First-principles data

LAK gives substitutional Al on the N site in the TiN(001)/m-HfO2(010)/TiN(001) metal–insulator–metal stack (2.4 Å from the electrode surface plane at interface 1, coordinated by 5 Ti, 9.4×10¹³ cm⁻²) (remark: one site in one model; the defect moves or rebonds away from this site; not checked against measurements) a formation energy at the electrode's Fermi level (against fcc Al and N2 molecules) of 3.23 eV.